1. HfRa2Se4 in #139: r2SCAN+rVV10 nearest-neighbour Hf–Se distance 2.58 angstrom, nearest-neighbour Ra–Se distance 3.29 angstrom
2. Y3SbS6 in #36: r2SCAN nearest-neighbour Sb–S distance 2.50 angstrom, nearest-neighbour Y–S distance 2.72 angstrom
3. Y2PbO4 in #227: r2SCAN nearest-neighbour Y–O distance 2.29 angstrom, nearest-neighbour Pb–O distance 2.43 angstrom
4. Ga3Cr4Y2N3 in #15: r2SCAN nearest-neighbour Cr–N distance 2.05 angstrom, nearest-neighbour Y–N distance 2.32 angstrom, first-neighbor distance r(Ga–Ga) 2.66 angstrom
5. ZnGa6Al in Amm2: r2SCAN nearest-neighbour Zn–Ga distance 2.64 angstrom, nearest-neighbour Ga–Al distance 2.69 angstrom, first-neighbor distance r(Ga–Ga) 2.69 angstrom
6. GaFe2Sc2 in #71: r2SCAN first-neighbor distance r(Fe–Fe) 2.38 angstrom, nearest-neighbour Fe–Ga distance 2.48 angstrom, nearest-neighbour Sc–Fe distance 2.77 angstrom
7. KGe3SbO9 in #188: r2SCAN nearest-neighbour Ge–O distance 1.74 angstrom, nearest-neighbour Sb–O distance 1.97 angstrom, nearest-neighbour K–O distance 2.88 angstrom
8. TcRb6P4 in #186: r2SCAN+rVV10 nearest-neighbour Tc–P distance 2.26 angstrom, nearest-neighbour Rb–P distance 3.37 angstrom